Task: estimate the DFT-HSE06 result for Mn at the Ge position (MnGe) in rutile germanium dioxide (charge 0, spin 3/2, about D2h symmetry, nucleus: O with 2 Ge at 1.87 to 1.91 Å and 1 Mn at 1.88 Å, 1.88 Å from the atom with the most spin, mean of 4 alike).
Answer: ¹⁷O Fermi contact term 0.81 MHz, ¹⁷O anisotropic hfi parameter (A∥ − a)/2 -3.13 MHz, nuclear quadrupole coupling constant of ¹⁷O 7.73 MHz, η 0.13, spin density integrated over the atom's Voronoi cell 0.011 electrons and N_s↑ − N_s↓ in the atom's PAW sphere -0.001 electrons

Q: What does PBEsol on HSE06 geometries give for an Ir interstitial defect (Ir_i) in monoclinic hafnium oxide (charge +2, spin 1/2, about Ci symmetry, nucleus: O with 3 Hf at 2.04 to 2.12 Å, 4.99 Å from the atom with the most spin, mean of 2 alike)?
A: The ¹⁷O Fermi contact term is -1.45 MHz, the ¹⁷O anisotropic hfi parameter (A∥ − a)/2 is -1.20 MHz, the nuclear quadrupole coupling constant of ¹⁷O is -0.60 MHz and the spin density integrated over the atom's Voronoi cell is 0.007 electrons.

Task: estimate the PBEsol on HSE06 geometries result for the Ge–N complex (GeGa–NO) in monoclinic gallium oxide (charge +1, spin 1/2, on the Ga site with 4 O at a mean 1.84 Å and the O site with 3 Ga at a mean 1.87 Å, about C1 symmetry, nucleus: O with 3 Ga at 1.84 to 1.94 Å, 2.93 Å from the atom with the most spin).
Answer: ¹⁷O Fermi contact term -2.78 MHz, ¹⁷O anisotropic hfi parameter (A∥ − a)/2 -7.65 MHz, nuclear quadrupole coupling constant of ¹⁷O 5.78 MHz and spin density integrated over the atom's Voronoi cell 0.046 electrons

Task: estimate the PBEsol on HSE06 geometries result for Ge on Si's site next to S on O's site in α-quartz SiO2 (P3221) (charge -1, spin 1/2, about C1 symmetry, nucleus: O with 1 Si at 1.59 Å and 1 Ge at 1.84 Å, 1.84 Å from the atom with the most spin) (remark: a lower, rearranged state exists).
Answer: ¹⁷O Fermi contact term -120 MHz, ¹⁷O anisotropic hfi parameter (A∥ − a)/2 -23.2 MHz, nuclear quadrupole coupling constant of ¹⁷O -4.33 MHz and spin density integrated over the atom's Voronoi cell 0.151 electrons

Task: estimate the r2SCAN on HSE06 geometries result for the Y–H complex (Y_Zr–H_i) in m-zirconia (charge +1, spin 1/2, about C1 symmetry, nucleus: O with 3 Zr at 2.06 to 2.14 Å, 4.96 Å from the atom with the most spin) (remark: a lower, rearranged state exists; in a test radical the isotropic part was over 25% off the all-electron value).
Answer: ¹⁷O Fermi contact term -5.60 MHz and ¹⁷O anisotropic hfi parameter (A∥ − a)/2 -5.59 MHz

Task: estimate the DFT-HSE06 result for the Cl–Y complex (ClO–YAl) in alpha-alumina (R-3c) (charge 0, spin 1/2, about C1 symmetry, nucleus: O with 3 Al at 1.80 to 1.91 Å and 1 Y at 2.16 Å, 2.16 Å from the atom with the most spin) (remark: this charge is never the stable one).
Answer: ¹⁷O Fermi contact term -0.94 MHz, ¹⁷O anisotropic hfi parameter (A∥ − a)/2 -4.44 MHz, spin density integrated over the atom's Voronoi cell 0.054 electrons and atomic p spin population ρ_p (PAW sphere) 0.012 electrons

Q: What does r2SCAN on HSE06 geometries give for the F–Sc complex (FO–ScMg) in magnesium oxide (charge +1, spin 1/2, about C2v symmetry, nucleus: O with 5 Mg at 2.10 to 2.17 Å and 1 Sc at 2.12 Å, 2.12 Å from the atom with the most spin, mean of 2 alike) (remark: in a test radical the isotropic part was over 25% off the all-electron value)?
A: The ¹⁷O Fermi contact term is 1.36 MHz and the ¹⁷O anisotropic hfi parameter (A∥ − a)/2 is -0.41 MHz.

Task: estimate the PBEsol on HSE06 geometries result for Si on Hf's site next to a vacancy of O in HfZrO4 (Pc) (polar orthorhombic phase, Hf and Zr in alternate (001) planes, charge +1, spin 1/2, on the O site with 2 Hf and 2 Zr at a mean 2.19 Å, about C1 symmetry, nucleus: O with 2 Zr at 2.03 to 2.18 Å and 1 Hf at 2.09 Å, 3.5 Å from the atom with the most spin) (remark: this charge is never the stable one).
Answer: ¹⁷O Fermi contact term -4.25 MHz, ¹⁷O anisotropic hfi parameter (A∥ − a)/2 -2.51 MHz, nuclear quadrupole coupling constant of ¹⁷O 1.57 MHz and spin density integrated over the atom's Voronoi cell 0.031 electrons

Q: What does r2SCAN on HSE06 geometries give for the B–B complex (BSi–BSi) in tetragonal hafnium silicate (I41/amd) (charge -1, spin 1/2, about C1 symmetry, nucleus: O with 1 B at 1.50 Å and 2 Hf at 2.08 to 2.22 Å, 2.86 Å from the atom with the most spin) (remark: this charge is never the stable one; in a test radical the isotropic part was over 25% off the all-electron value)?
A: The ¹⁷O Fermi contact term is -6.59 MHz and the ¹⁷O anisotropic hfi parameter (A∥ − a)/2 is -7.69 MHz.

Q: What does DFT-HSE06 give for Tc at the Ti position (TcTi) in rutile titanium dioxide (charge -1, spin 1, about D2h symmetry, nucleus: O with 2 Ti at 1.94 to 1.95 Å and 1 Tc at 2.00 Å, 2.0 Å from the atom with the most spin, mean of 2 alike)?
A: The ¹⁷O Fermi contact term is 3.42 MHz, the ¹⁷O anisotropic hfi parameter (A∥ − a)/2 is 1.86 MHz, the nuclear quadrupole coupling constant of ¹⁷O is -2.43 MHz, the η is 0.77, the spin density integrated over the atom's Voronoi cell is 0.065 electrons and the N_s↑ − N_s↓ in the atom's PAW sphere is -0.001 electrons.

Q: What does r2SCAN on HSE06 geometries give for the Ag–N complex (AgZn–NO) in zinc oxide (charge +3, spin 1/2, about Cs symmetry, nucleus: O with 1 N at 1.23 Å, 1.23 Å from the atom with the most spin) (remark: in a test radical the isotropic part was over 25% off the all-electron value)?
A: The ¹⁷O Fermi contact term is -42.7 MHz and the ¹⁷O anisotropic hfi parameter (A∥ − a)/2 is -44.3 MHz.

Task: estimate the r2SCAN on HSE06 geometries result for the In–Nb complex (InSn–NbSn) in cassiterite (tin dioxide) (charge +1, spin 1/2, about Cs symmetry, nucleus: O with 2 Sn at 2.16 to 2.18 Å and 1 In at 2.28 Å, with the most spin) (remark: in a test radical the isotropic part was over 25% off the all-electron value).
Answer: ¹⁷O Fermi contact term -73.6 MHz and ¹⁷O anisotropic hfi parameter (A∥ − a)/2 -95.9 MHz

Q: What does DFT-HSE06 give for Bi at the Si position (BiSi) in orthorhombic disilicon dinitride oxide (Cmc21) (charge -2, spin 1/2, about C1 symmetry, nucleus: O with 1 Si at 1.60 Å and 1 Bi at 2.08 Å, 2.08 Å from the atom with the most spin) (remark: this charge is never the stable one)?
A: The ¹⁷O Fermi contact term is 0.30 MHz, the ¹⁷O anisotropic hfi parameter (A∥ − a)/2 is -5.85 MHz, the nuclear quadrupole coupling constant of ¹⁷O is 4.00 MHz, the η is 0.36, the spin density integrated over the atom's Voronoi cell is 0.034 electrons and the atomic p spin population ρ_p (PAW sphere) is 0.015 electrons.

Q: What does r2SCAN on HSE06 geometries give for the Mg–W complex (MgZn–WIn) in monoclinic IGZO (P2/m) (Ga and Zn ordered in rows, charge +1, spin 1, on the In site with 6 O at a mean 2.19 Å, about C1 symmetry, nucleus: O with 1 W at 2.02 Å, 1 Mg at 2.05 Å and 2 In at 2.20 to 2.26 Å, 2.02 Å from the atom with the most spin) (remark: sensitive to the k-mesh; in a test radical the isotropic part was over 25% off the all-electron value)?
A: The ¹⁷O Fermi contact term is -5.28 MHz and the ¹⁷O anisotropic hfi parameter (A∥ − a)/2 is -2.73 MHz.